Calculations on ReIn₆O₁₂ (No. 148) with r2SCAN yield a hole mass (in the ab plane) of 14 m_e and a hole mass (along c) of 11 m_e. Calculations on silver hexafluoroantimonate (No. 132) with r2SCAN yield a hole mass (in the ab plane) of 6.8 m_e and a hole mass (along c) of 5.2 m_e. With r2SCAN+rVV10, we obtain for Sn₂BaTe₃ (No. 15) a hole mass (at 5° from the normal to the ab plane) of 0.31 m_e, a hole mass (along b) of 0.35 m_e and a hole mass (at 5° from a) of 0.52 m_e. Calculations on C20H11Br2NO2 (P-1) with r2SCAN+rVV10 yield a hole mass (at 3° from b) of 4.5 m_e. With r2SCAN, we obtain for CuLi₅Se₃ (No. 15) a hole mass (along c) of 0.51 m_e, a hole mass (along b) of 1.6 m_e and a hole mass (normal to the bc plane) of 7.8 m_e. Calculations on MoPmBa₂O₆ (No. 12) with r2SCAN+U yield a hole mass (normal to the ab plane) of 3.4 m_e, a hole mass (along b) of 3.5 m_e and a hole mass (along a) of 37 m_e. With r2SCAN, we obtain for Ac2O3 (P-3m1) a hole mass (in the ab plane) of 2.3 m_e and a hole mass (along c) of 1.4 m_e. Calculations on TlPaCl6 (C2/m) with r2SCAN+rVV10 yield a hole mass (along b) of 1.2 m_e, a hole mass (at 13° from [10−1]) of 1.6 m_e and a hole mass (at 2° from [101]) of 3.4 m_e.